DFT results

substitutional N at the O site in low-density amorphous InGaZnO4 (ρ = 5.24 g/cm³) (charge -1, as a nitride ion, with N bonded to Ga at 1.85 Å, Ga at 1.87 Å, Zn at 1.91 Å, Zn at 2.10 Å) was studied in r2SCAN (remark: a learned potential made the glass), where its highest local vibrational mode frequency of the defect (harmonic, frozen host) equals 738 cm^-1 and its q_Bader of that N equals -1.58 e.